{"formula": "bare Mo(110) vs. amorphous Si₃N₄ (4.3 nm⁻² NH₂, 4.3 nm⁻² NH)", "case": "initial uptake of Mo(C6H6)2 with no inhibitor, precursor at 10 Pa", "xc": "transition-state theory on rev-vdW-DF2//r2SCAN+rVV10 (no better than guessing on published processes)", "remark": "this method missed its lab check on sticking probabilities; first steps on ideal surfaces, not a film's selectivity; one patch of a glass that a learned potential made; the limits are for a further step that takes 1 s or no time; the slab has a lower form; this approach missed its lab check on selectivity; uptake on Mo(110) may be too high; uptake on Si3N4 may be too low", "lower limit of the common logarithm of the Mo(110)-to-Si₃N₄ uptake-rate ratio at 150 °C": 18.0, "lower limit of the common logarithm of the Mo(110)-to-Si₃N₄ uptake-rate ratio at 250 °C": 15.6, "lower limit of the common logarithm of the Mo(110)-to-Si₃N₄ uptake-rate ratio at 350 °C": 13.9, "log10(uptake rate on Mo(110) / uptake rate on Si₃N₄) at 150 °C, upper limit": 21.6, "log10(uptake rate on Mo(110) / uptake rate on Si₃N₄) at 250 °C, upper limit": 18.3, "log10(uptake rate on Mo(110) / uptake rate on Si₃N₄) at 350 °C, upper limit": 16.0}